When the aqueous cleavage of the Si-N bond of Si(NHSiH3)(NH2)2-NHSiH3 (a cluster model of silicon nitride) by HF with H3PO4 (3 further explicit waters, etchant at 1 mol/L, its parts already together, associative path) is calculated with r²SCAN-D4/SMD//B3LYP-D4 (remark: this method missed its lab check), the free energy of adduct intermediate IM3 with respect to the isolated reactants at 25 °C is -91.4 kJ/mol, the Gibbs free energy of the fourth transition state (Si-N bond cleavage) relative to the separated reactants at 25 °C is -71.6 kJ/mol and the relative Gibbs energy of the post-reaction complex (25 °C, separated reactants as zero) is -117.0 kJ/mol.

When Si nitride Si-N bond cleavage by HF2⁻ (SiF3-N(SiH3)2 cluster, aqueous phase) (microsolvated by 4 extra waters, 1 mol/L etchant, associative route) is calculated with PBE0-D3(BJ)/SMD//B3LYP-D4 (remark: this method missed its lab check), the free energy of adduct intermediate IM3 with respect to the isolated reactants at 25 °C is -49.7 kJ/mol, the Gibbs free energy of the fourth transition state (Si-N bond cleavage) relative to the separated reactants at 25 °C is -46.5 kJ/mol and the relative Gibbs energy of the post-reaction complex (25 °C, separated reactants as zero) is -64.5 kJ/mol.

We ran ωB97M-V/C-PCM//B3LYP-D4 on the wet-etch step in which aqueous H2O2 breaks the Si-O bond of the SiO2 cluster model SiF3-OSi(OH)3 while keeping its own O-O bond (microsolvated by 3 extra waters, 1 mol/L etchant, associative route) (remark: this method missed its lab check) and found that its free energy of adduct intermediate IM3 with respect to the isolated reactants at 25 °C is 46.1 kJ/mol, its G_TS4 − ΣG(isolated reactants) at 25 °C (cleavage of the Si–O bond and transfer of H) is 62.5 kJ/mol and its relative Gibbs energy of the post-reaction complex (25 °C, separated reactants as zero) is 64.6 kJ/mol.

We ran r²SCAN-D4/SMD//B3LYP-D4 on the aqueous cleavage of the Si-N bond of SiF3-N(SiH3)2 (a cluster model of silicon nitride) by HF (1 further explicit water, etchant at 1 mol/L, associative path) (remark: this method missed its lab check) and found that its free energy of adduct intermediate IM3 with respect to the isolated reactants at 25 °C is -16.4 kJ/mol and its relative Gibbs energy of the post-reaction complex (25 °C, separated reactants as zero) is -36.6 kJ/mol.

When Si-Si bond cleavage in SiF3-SiH2OH (a cluster model of silicon) by HF2⁻ in aqueous solution (microsolvated by 3 extra waters, 1 mol/L etchant, associative route) is calculated with r²SCAN-D4/SMD//B3LYP-D4 (remark: this method missed its lab check), the G(Int3) − G(separated reactants) at 25 °C (Int3: bond cleaved, new group on the centre) is 16.2 kJ/mol, the ΔG(TS4) vs. separated reactants (Si-O formation, 25 °C) is 28.4 kJ/mol, the free energy of the fourth intermediate referenced to the isolated reactants, bond broken with a new group on the centre, T = 25 °C is 2.4 kJ/mol, the free energy at 25 °C of the 5th transition state, with 3 H transfers, taking the separated reactants as zero is 2.0 kJ/mol and the relative Gibbs energy of the post-reaction complex (25 °C, separated reactants as zero) is -176.6 kJ/mol.

When the aqueous cleavage of the Si-N bond of Si(CH3)(NH2)2-NHSiH3 (a cluster model of SiCN) by H2F3⁻ (3 further explicit waters, etchant at 1 mol/L, associative path) is calculated with LC-ωPBE-D3(BJ)/SMD//B3LYP-D4 (remark: this method missed its lab check), the free energy of adduct intermediate IM3 with respect to the isolated reactants at 25 °C is -46.9 kJ/mol, the ΔG(separated reactants → adduct Int4) at 25 °C is -22.0 kJ/mol, the ΔG(TS5) vs. separated reactants (H transfer, 25 °C) is -22.6 kJ/mol, the free-energy difference at 25 °C (fifth intermediate, an adduct, minus separated reactants) is -21.8 kJ/mol, the ΔG(TS6, Si–N cleavage) vs. separated reactants at 25 °C is -11.4 kJ/mol and the relative Gibbs energy of the post-reaction complex (25 °C, separated reactants as zero) is -63.3 kJ/mol.

We ran LC-ωPBE-D3(BJ)/SMD//B3LYP-D4 on aqueous-phase Si–H bond rupture in the hydrogen-rich nitride or polysilazane model SiH2(NH2)–H induced by OH⁻ (microsolvated by 3 extra waters, 1 mol/L etchant, associative route) (remark: this method missed its lab check) and found that its free energy of adduct intermediate IM3 with respect to the isolated reactants at 25 °C is 15.6 kJ/mol, its Gibbs free energy of the fourth transition state (Si-H bond cleavage) relative to the separated reactants at 25 °C is 44.8 kJ/mol, its free energy of the fourth intermediate referenced to the isolated reactants, bond broken with a new group on the centre, T = 25 °C is 15.8 kJ/mol, its Gibbs energy of the fifth transition state relative to the separated reactants (Si-N breaks and 2 H transfers, 25 °C) is 22.8 kJ/mol and its relative Gibbs energy of the post-reaction complex (25 °C, separated reactants as zero) is -71.4 kJ/mol.

We ran ωB97M-V/C-PCM//B3LYP-D4 on the aqueous cleavage of the Si-N bond of Si(NH2)(OH)2-N(SiH3)2 (a cluster model of silicon nitride) by HF2⁻ with NH4⁺ (3 further explicit waters, etchant at 1 mol/L, its parts already together, associative path) (remark: this method missed its lab check) and found that its free energy of adduct intermediate IM3 with respect to the isolated reactants at 25 °C is -13.1 kJ/mol, its Gibbs free energy of the fourth transition state (Si-N bond cleavage) relative to the separated reactants at 25 °C is 5.3 kJ/mol and its relative Gibbs energy of the post-reaction complex (25 °C, separated reactants as zero) is -43.6 kJ/mol.

When the aqueous cleavage of the Si-O bond of Si(OH)3-OSi(OH)3 (a cluster model of SiO2) by HF (1 further explicit water, etchant at 1 mol/L, associative path) is calculated with LC-ωPBE-D3(BJ)/SMD//B3LYP-D4 (remark: this method missed its lab check), the free energy of adduct intermediate IM3 with respect to the isolated reactants at 25 °C is 38.1 kJ/mol and the relative Gibbs energy of the post-reaction complex (25 °C, separated reactants as zero) is 13.2 kJ/mol.

When oxidation of the Si-H bond of SiH(NH2)2-H by the HO2⁻ anion in aqueous solution, SiH(NH2)2-H modelling H-rich nitride or polysilazane (with 3 extra water molecules treated explicitly, 1 mol L⁻¹ etchant, oxidation via a multistep mechanism) is calculated with DLPNO-CCSD(T)/CBS//B3LYP-D4 plus ωB97M-V/SMD solvation (remark: this method missed its lab check), the free energy of adduct intermediate IM3 with respect to the isolated reactants at 25 °C is -15.4 kJ/mol, the Gibbs energy of the fourth transition state relative to the separated reactants (H-O forms, Si-H breaks, O-O breaks and H transfer, 25 °C) is 42.9 kJ/mol and the relative Gibbs energy of the post-reaction complex (25 °C, separated reactants as zero) is -448.1 kJ/mol.

We ran ωB97M-V/SMD//B3LYP-D4 on the aqueous cleavage of the Si-O bond of SiF3-OHf(OH)3 (a cluster model of a silicate of Hf) by OH⁻ (3 further explicit waters, etchant at 1 mol/L, associative path) (remark: this method missed its lab check; includes the metal's uptake of water; the metal may hold too few waters; forms with a further bridge, which can be much lower, were left out) and found that its free energy of adduct intermediate IM3 with respect to the isolated reactants at 25 °C is -95.4 kJ/mol, its Gibbs free energy of the fourth transition state (Si-O bond cleavage) relative to the separated reactants at 25 °C is -63.9 kJ/mol and its relative Gibbs energy of the post-reaction complex (25 °C, separated reactants as zero) is -92.6 kJ/mol.

We ran LC-ωPBE-D3(BJ)/SMD//B3LYP-D4 on attack by two HF(aq) on the SiN_x model cluster Si(NH2)2(OH)-N(SiH3)2 with rupture of the Si–N bond (associative reaction path, 1 M etchant as a preformed complex, 3 added explicit waters) (remark: this method missed its lab check) and found that its free energy of adduct intermediate IM3 with respect to the isolated reactants at 25 °C is -108.2 kJ/mol, its ΔG(isolated reactants → TS4 with 2 H transfers) at 25 °C is -37.9 kJ/mol, its ΔG(separated reactants → adduct Int4) at 25 °C is -38.5 kJ/mol, its ΔG(TS5) vs. separated reactants (H transfer, 25 °C) is -32.7 kJ/mol, its free-energy difference at 25 °C (fifth intermediate, an adduct, minus separated reactants) is -39.0 kJ/mol and its ΔG(TS6, Si–N cleavage) vs. separated reactants at 25 °C is -31.4 kJ/mol.